DFT results

| compound | functional | remark | energy of reaction with all species adsorbed separately [eV] |
|---|---|---|---|
| CH3O* dissociation to CH3* + O* at the (10-15) surface of ruthenium | RPBE//rev-vdW-DF2 | not checked against measurements | -0.86 |
| breakdown of Mo(CO)5 already adsorbed on molybdenum (321) into Mo(CO)4* and CO* | rev-vdW-DF2 | this method puts whole depositions too far uphill | -1.05 |